Simulation summary

We ran rev-vdW-DF2 on a 3-layer WSe2 structure ordered AbA, CaC, AcA from bottom to top (stacking order: bottom → top, anions: uppercase) (remark: not checked against measurements) and found that its valence band edge E_v relative to the vacuum above the top surface is -5.127 eV and its E_C − E_vac,top is -3.974 eV.